Computed values

Task: estimate the HSE06 result for Sc2Cu4SiGeC2 (Amm2, No. 38).
Answer: energy of formation -0.02 eV/atom

Task: estimate the PBEsol result for Cr2Ta2C3 (C2/m, No. 12).
Answer: energy of formation -0.48 eV/atom

Q: What does SCAN give for SrPd3Au2 (P6/mmm)?
A: The energy of formation is -0.55 eV/atom.

Q: What does rev-vdW-DF2 give for SnZr2Se3Te2S (Cm)?
A: The energy of formation is -0.90 eV/atom.

Q: What does PET-OMat-S (machine-learned potential) give for CoAuIn (Imma, No. 74)?
A: The energy of formation is 0.01 eV/atom.

Q: What does r²SCAN give for SrZn7O8 (P3m1, No. 156)?
A: The energy of formation is -1.77 eV/atom.

Q: What does TM give for Nb2FeIr3 (Cmmm, No. 65) (remark: doubtful: it includes the strain energy of another functional's geometry)?
A: The energy of formation is -0.45 eV/atom.

Q: What does r²SCAN give for MoSnS4 (Pmmn) (remark: doubtful: it includes the strain energy of another functional's geometry)?
A: The energy of formation is -0.40 eV/atom.

Q: What does HSE06 give for Li3Nb2S11 (C2/c, No. 15) (remark: doubtful: it includes the strain energy of another functional's geometry)?
A: The energy of formation is -0.82 eV/atom.

Task: estimate the r²SCAN+rVV10 result for W2MoS4Se2 (P-6m2).
Answer: energy of formation -0.88 eV/atom

Q: What does LDA give for In2Ga3P2Sb3 (R3m, No. 160) (remark: doubtful: it includes the strain energy of another functional's geometry)?
A: The energy of formation is -0.11 eV/atom.

Task: estimate the PBEsol result for ScZrRuIn (P4mm, No. 99).
Answer: energy of formation -0.55 eV/atom

Task: estimate the HSE06 result for Zr3Ni4Zn2 (C2/m, No. 12).
Answer: energy of formation -0.35 eV/atom

Task: estimate the r²SCAN result for Ir3NiCu2 (P4mm, No. 99).
Answer: energy of formation 0.08 eV/atom

Q: What does PET-OMAD-S (machine-learned potential) give for YAsS (Pnma, No. 62)?
A: The energy of formation is -1.66 eV/atom.

Q: What does SevenNet-0 (machine-learned potential) give for AgAu3Al4O8 (R-3m, No. 166)?
A: The energy of formation is -1.94 eV/atom.

Task: estimate the HSE06 result for AlB3N3As (Pm, No. 6) (remark: doubtful: it includes the strain energy of another functional's geometry).
Answer: energy of formation -0.57 eV/atom

Q: What does MACE-MPA-0 (machine-learned potential) give for ZrSiO4 (Cmmm, No. 65)?
A: The energy of formation is -2.97 eV/atom.
Measurements on ZrSiO4 (phase not stated) find a formation enthalpy of -2033.4 kJ/mol (298 K).

Q: What does MACE-MPA-0 (machine-learned potential) give for HgZn3S2Te2 (R3m, No. 160)?
A: The energy of formation is -0.45 eV/atom.

Q: What does MACE-MPA-0 (machine-learned potential) give for TmZnIn (P6_3/mmc, No. 194)?
A: The energy of formation is -0.41 eV/atom.

Q: What does MS-B86bl give for SrMnIrAs2 (F222, No. 22) (remark: doubtful: it includes the strain energy of another functional's geometry)?
A: The energy of formation is -0.62 eV/atom.

Q: What does rev-vdW-DF2 give for SnPt2Se6 (C2/m, No. 12)?
A: The energy of formation is -0.38 eV/atom.

Task: estimate the r²SCAN result for Rh5Ni3 (I-4m2) (remark: doubtful).
Answer: energy of formation 0.03 eV/atom

Task: estimate the HSE06 result for Sc5Pt4In (P4/mmm, No. 123) (remark: doubtful: it includes the strain energy of another functional's geometry).
Answer: energy of formation -1.22 eV/atom

Q: What does PBEsol give for CaSnC2O6 (R-3, No. 148)?
A: The energy of formation is -1.84 eV/atom.

Task: estimate the HSE06 result for Pt16BiSb (C2/m, No. 12).
Answer: energy of formation -0.12 eV/atom

Q: What does PET-MAD-S 1.6 (machine-learned potential) give for Mg4SeSTe2 (P1)?
A: The energy of formation is -1.29 eV/atom.

Task: estimate the PET-OMat-S (machine-learned potential) result for V5CoSi2 (P-4m2, No. 115).
Answer: energy of formation -0.46 eV/atom

Q: What does vdW-DF2 give for K3RhO4 (I4/mmm) (remark: doubtful: it includes the strain energy of another functional's geometry)?
A: The energy of formation is -1.45 eV/atom.

Q: What does PBEsol give for Rb2CaPbBr6 (Fm-3m, No. 225)?
A: The energy of formation is -1.69 eV/atom.

Q: What does rev-vdW-DF2 give for shcherbinaite (V2O5)?
A: The energy of formation is -2.44 eV/atom.
In experiments on V2O5 (Pmmn), the formation enthalpy is -1551 kJ/mol (orthorhombic, 298 K).

Task: estimate the r²SCAN result for Tl3SeO3F3 (R3m, No. 160).
Answer: energy of formation -1.30 eV/atom